{"compound": "alpha-quartz germanium(IV) oxide", "system": "Al incorporated on the Ge sublattice paired with Si incorporated on the Ge sublattice (AlGe–SiGe), charge +1, spin 1, about C1 symmetry, nucleus: Ge with 4 O at 1.71 to 1.86 Å, 1.86 Å from the atom with the most spin", "method": "r²SCAN on HSE06 geometries", "remark": "the isotropic part lacks core polarization", "isotropic ⁷³Ge hyperfine constant [MHz]": 6.08, "anisotropic ⁷³Ge hyperfine coupling constant b (A∥ = a + 2b) [MHz]": 0.20}
{"compound": "A-type lanthanum sesquioxide", "system": "Ge incorporated on the La sublattice paired with N incorporated on the O sublattice (GeLa–NO), charge +3, spin 1/2, on the O site with 4 La at a mean 2.39 Å, about C1 symmetry, nucleus: Ge with 3 O at 1.75 to 1.77 Å and 1 N at 1.91 Å, part of the defect, 1.91 Å from the atom with the most spin", "method": "r²SCAN on HSE06 geometries", "remark": "the isotropic part lacks core polarization", "isotropic ⁷³Ge hyperfine constant [MHz]": 18.6, "anisotropic ⁷³Ge hyperfine coupling constant b (A∥ = a + 2b) [MHz]": 0.67}
{"compound": "diamond-cubic Ge", "space_group": "Fd-3m", "system": "Au on Ge's site, at the measured lattice, charge 0, spin 1/2, about Cs symmetry, nucleus: Ge with 4 Ge at 2.45 Å, 4.0 Å from the atom with the most spin, mean of 2 alike", "method": "HSE06", "remark": "sensitive to the k-mesh; rough, as it's sensitive to the k-mesh; the isotropic part lacks core polarization", "isotropic ⁷³Ge hyperfine constant [MHz]": -6.62, "anisotropic ⁷³Ge hyperfine coupling constant b (A∥ = a + 2b) [MHz]": -2.21}
{"compound": "zinc-blende SiGe", "space_group": "F-43m", "system": "Ag on Si's site, an ordered alloy, charge 0, spin 1/2, about Cs symmetry, nucleus: Ge with 3 Si at 2.38 to 2.40 Å and 1 Ag at 2.54 Å, with the most spin, mean of 2 alike", "method": "HSE06", "remark": "not the lowest state that a search found; not HSE06's ground state; may be spin-contaminated; sensitive to the k-mesh; rough, as it's sensitive to the k-mesh; the isotropic part lacks core polarization", "isotropic ⁷³Ge hyperfine constant [MHz]": -45.4, "anisotropic ⁷³Ge hyperfine coupling constant b (A∥ = a + 2b) [MHz]": -13.7}